With r2SCAN+rVV10, we obtain for 3-atom Pd nanocluster on bare Si-Co-Si-terminated CoSi₂(111) (lowest-energy structure lying parallel to the surface) a shortest Pd-Pd bond length in the cluster of 2.80 Å, a distance to the nearest surface Si atom of 2.39 Å, a cluster charge by Bader (QTAIM) partitioning of -1.08 e, a Hirshfeld net spin population N↑ − N↓ of the cluster of 0.0 μ_B and a cluster/support interaction energy with the isolated cluster kept at its adsorbed geometry (positive for attraction) of 12.17 eV.

Calculations on a 5-atom Pd cluster on the bare TiC(100) surface (most stable isomer not lying flat on the surface) with r2SCAN+rVV10 yield a shortest Pd-Pd bond length in the cluster of 2.65 Å, a distance to the nearest surface C atom of 1.99 Å, a cluster charge by Bader (QTAIM) partitioning of -0.86 e, a Hirshfeld net spin population N↑ − N↓ of the cluster of 0.0 μ_B and a cluster/support interaction energy with the isolated cluster kept at its adsorbed geometry (positive for attraction) of 9.89 eV.

With r2SCAN+rVV10, we obtain for a 3-atom Pd cluster on β-Si3N4(10-10) with 4.5 NH2 and 4.5 NH per nm² (lowest flat-lying form) (remark: the flat form isn't level) a shortest Pd-Pd bond length in the cluster of 2.55 Å, a distance to the nearest surface H atom of 2.18 Å, a cluster charge by Bader (QTAIM) partitioning of -0.18 e, a Hirshfeld net spin population N↑ − N↓ of the cluster of 1.7 μ_B and a cluster/support interaction energy with the isolated cluster kept at its adsorbed geometry (positive for attraction) of 3.11 eV.

With DFT (PBEsol), we obtain for a 2-atom Pd cluster on the bare RuAl(110) surface (lowest-energy structure lying parallel to the surface) a shortest Pd-Pd bond length in the cluster of 2.86 Å, a distance to the nearest surface Al atom of 2.40 Å, a cluster charge by Bader (QTAIM) partitioning of -1.45 e, a Hirshfeld net spin population N↑ − N↓ of the cluster of 0.0 μ_B and a cluster/support interaction energy with the isolated cluster kept at its adsorbed geometry (positive for attraction) of 7.59 eV.